Task: estimate the MACE-MPA-0 (machine-learned potential) result for Co2Pd2Ag5Sn3 [P3m1].
Answer: formation energy 0.0 eV/atom

Task: estimate the LDA result for an atomically thin sheet of Pt₃Se₄Te₂ [P3m1, No. 156] (1 ML) (remark: doubtful: it includes the strain energy of another functional's geometry).
Answer: formation energy -0.4 eV/atom

Q: What does PBE give for indium silver gold oxide (InAg₂AuO₂) [P2₁/m, No. 11]?
A: The formation energy is -0.2 eV/atom.

Task: estimate the LDA result for an atomically thin sheet of magnesium aluminum hydride (MgAl₂H₈) [P3̄m1, No. 164] (1 ML).
Answer: formation energy -0.1 eV/atom

Q: What does PBEsol give for β-Ge3N4 [P63/m]?
A: The formation energy is -0.1 eV/atom.
Experiment gives Ge3N4 (phase not stated) a formation enthalpy of -61.9 kJ/mol, or -0.0917 eV/atom (298 K).

Q: What does PBE+D3(BJ) give for SnGeS₄ [P2/m, No. 10]?
A: The formation energy is -0.4 eV/atom.

Task: estimate the PET-MAD-S 1.6 (machine-learned potential) result for ZnPbSSe [P6₃mc, No. 186].
Answer: formation energy -0.7 eV/atom

Task: estimate the PBEsol result for the Ta-W-Mo compound TaWMo [Fmm2, No. 42].
Answer: formation energy -0.1 eV/atom

Task: estimate the rev-vdW-DF2 result for PdPtSe₃S [P2₁, No. 4].
Answer: formation energy -0.3 eV/atom

Task: estimate the PBEsol result for L12 ZrIr3 [Pm-3m] (remark: doubtful: it includes the strain energy of another functional's geometry).
Answer: formation energy -0.7 eV/atom

Q: What does PET-OMat-S (machine-learned potential) give for rock-salt TaC?
A: The formation energy is -0.6 eV/atom.
When it is measured, the formation enthalpy is -143.1 kJ/mol (cubic, 298 K).

Task: estimate the SevenNet-l3i5 (machine-learned potential) result for tetragonal FeTe (remark: doubtful: it includes the strain energy of another functional's geometry).
Answer: formation energy -0.1 eV/atom

Task: estimate the LDA result for AgSbO₃ [P4/mbm, No. 127].
Answer: formation energy -1.0 eV/atom

Q: What does PBEsol give for BaSiGe [I4₁md, No. 109]?
A: The formation energy is -0.5 eV/atom.

Task: estimate the PBEsol result for hafnium germanide (Hf₃Ge₂) [P4/mbm, No. 127].
Answer: formation energy -0.8 eV/atom

Q: What does BLYP give for strontium hafnium ruthenium oxide (Sr₂HfRuO₆) [I4/m, No. 87] (remark: doubtful: it includes the strain energy of another functional's geometry)?
A: The formation energy is -2.7 eV/atom.